{"formula": "N adatom on the Ru(0001) surface with an initial O areal density of 11.8 nm⁻²", "case": "1.02 nm² of surface per periodic cell", "xc": "rev-vdW-DF2", "q_ads (Bader) [e]": -0.70, "change in surface work function after adsorption [eV]": 0.25, "maximum harmonic vibrational wavenumber of the adsorbate [1/cm]": 560}